First-principles data

Crystal, Symmetry, Case, Functional, Remark, Lowest zone-center optical phonon frequency (negative if imaginary) [1/cm]
HfTaZr2Ge2, P4mm, -, PBEsol, -, 71.87
MgFe2B2, I4/mmm, -, MACE-MPA-0 (machine-learned potential), not the ground state, 170.0
RbGeBi, P63mc, -, PBEsol, -, 24.25
Ag3GaTe4, I-42m, -, PBEsol, -, 36.85
Hf3PdNi2, P4/mmm, -, MACE-MPA-0 (machine-learned potential), -, 49.49
Ta5AgIn4, P4/mmm, -, PET-OMat-S (machine-learned potential), -, 33.54
TiIr4Al3, P4/mmm, -, PET-OMat-S (machine-learned potential), -, 107.7
Ti2ZnGa3, Cmmm, -, HISS, -, 134.8
WMn2AlB4, Pmmm, -, HSE12s, doubtful, 122.9
Ca2MnI6, P-31m, -, rev-vdW-DF2, -, 33.47
C6H4S4, P-1, P = 1.5 GPa, r2SCAN+D3(BJ), -, 31.43
Cr2Ir, Cmcm, -, MACE-MPA-0 (machine-learned potential), -, 61.48
NaZnPbSb, F-43m, -, vdW-DF3-opt2, -, 67.90
Cd3Hg2Se4Te, Imm2, -, Stillinger-Weber (force field), -, 46.13
Cd6Co, R-3, -, r2SCAN, doubtful: the cell isn't fully relaxed, -161.4
Ni3Cu3Sn2, Pmmm, -, PBEsol, -, 96.53
AuIn3P2Te2, P-4m2, -, PBEsol, -, 17.92
PtAl5, P-3m1, -, EAM (force field), doubtful: it relaxed to a cell whose proportions differ from the given one's by over 8%, 53.37
TiPtIn, P63/mmc, -, PET-MAD-S 1.6 (machine-learned potential), -, 62.54
BiPOS2, P4/nmm, -, rev-vdW-DF2, -, -350.2
FrKNaSb, P-3m1, -, PET-MAD-S 1.6+D3(BJ) (machine-learned potential), -, 28.30
CdWSe4, P2/c, -, PET-OMat-S (machine-learned potential), -, 23.88
IrAgPtNiAl4, Pmmm, -, PBEsol, -, -49.91
Ca2Hg3Cu2, C2/m, -, PET-OMat-S (machine-learned potential), -, 38.24